Calculated properties

At the r²SCAN level, interstitial H in amorphous InGaZnO4 (cooled at 3 K/ps) (mean over O sites bonded to 3 Ga) (remark: a learned potential made the glass; not checked against measurements) shows a relative energy with respect to the average oxygen site, charge +1 of 0.28 eV.